DFT results

CrRuP in Pnma by r2SCAN -> largest atomic magnetic moment 3.01 μB, saturation magnetisation μ_0M_s 0.00 T, energy of the lowest non-ferromagnetic order relative to the ferromagnetic state -265 meV per magnetic atom
monoclinic K$_3$Nd$_2$Sb$_3$ in C2/m by r2SCAN+rVV10 (remark: 4f levels left out) -> calculated bandgap 0.22 eV
cubic HgTi$_2$Te$_4$ in Fd$\bar{3}$m by r2SCAN -> incompressibility 52 GPa
monoclinic Na$_2$OsF$_7$ in P2$_1$/c by r2SCAN -> largest atomic magnetic moment 1.40 μB, saturation magnetisation μ_0M_s 0.00 T, energy of the lowest non-ferromagnetic order relative to the ferromagnetic state -1 meV per magnetic atom
triclinic LaGeNbSe$_5$ in P1 by r2SCAN+rVV10 -> magnetic moment per atom 0.00 μB per atom
cubic zinc telluride by HSE06, with r2SCAN's spin-orbit correction -> calculated energy gap of the cell's light-absorbing material 2.16 eV [expt.: band gap 2.25 eV (zinc blende)]
trigonal zinc metavanadate (ZnV$_2$O$_6$) in P$\bar{3}$ by r2SCAN+U -> ΔE$_f$ -2.18 eV atom⁻¹
orthorhombic ZrRu$_2$O$_6$ in Pnnm by r2SCAN -> calculated bandgap 0.09 eV